First-principles data

[SOGGA] intermetallic W2PdPt5 in C222: density of states within about 0.4 eV of the Fermi energy = 0.642 states/eV per atom, enthalpy of mixing ΔH_mix from the I4/mmm end members WPd3 and WPt3 = -10.66 meV/atom
[rMS-RPBEl] intermetallic Ta2CrFe3 in R-3m, neutral tantalum-on-chromium antisite (Ta(Cr)), 24-atom cell (remark: doubtful): density of states within about 0.4 eV of the Fermi energy = 1.047 states/eV per atom, spin polarisation near the Fermi level = -12.80 %, total spin magnetic moment of the cell = 13.42 Bohr magnetons, maximum spin magnetic moment on a single atom = 1.609 Bohr magnetons